formula, space group, functional, result
Co2Mg5Sc4, "P2/m, No. 10", r2SCAN, avg. Bader vol. (Sc) 14.4 Å3; avg. Bader vol. (Mg) 22.1 Å3; avg. Bader vol. (Co) 32.6 Å3
Fe3Mn2NbO24P6, "R3, No. 146", r²SCAN+U, avg. Bader vol. (Mn) 11.7 Å3; avg. Bader vol. (Fe) 7.5 Å3; avg. Bader vol. (Nb) 8.9 Å3; avg. Bader vol. (P) 2.8 Å3; avg. Bader vol. (O) 15.6 Å3